Computed values

Calculations on TeO2F(OH)²⁻ (aq) (see-saw coordination, S = 0 state) with B3LYP-D4/C-PCM with 12 explicit outer waters yield an av. Te–F bond distance of 2.430 Å, an average Te–O(oxo) bond length of 1.889 Å, a d_avg(Te–OH) of 2.041 Å, a no. of H-bonds donated to outer H₂O of 1 and a total number of HBs accepted from the outer solvating waters of 9.